HSE06 run on MnFeGa12 (space group Amm2), Si substituting for Ga (next to 1 Fe and 10 Ga), 1 in 24 (remark: doubtful: the cells may differ in a second way, such as a distortion that only some of them made, so their differences needn't come from the stated change) finished: near-Fermi-level density of states (DOS, window half-width ≈ 0.4 eV) = 0.233 states/eV per atom
PBEsol run on cubic V12As3P (space group Fm-3, No. 202) finished: near-Fermi-level density of states (DOS, window half-width ≈ 0.4 eV) = 0.788 states/eV per atom, mixing enthalpy with respect to Pm-3n V3P and Pm-3n V3As = 2.391 meV/atom
PBEsol run on SrAu2ZnSn (space group I-4m2), neutral Zn vacancy, 25-atom cell finished: near-Fermi-level density of states (DOS, window half-width ≈ 0.4 eV) = 0.477 states/eV per atom
EV93 run on trigonal In3PSb2 (space group P-3m1, No. 164), sulfur atom occupying a phosphorus lattice site (SP), 1 in 4 finished: near-Fermi-level density of states (DOS, window half-width ≈ 0.4 eV) = 0.463 states/eV per atom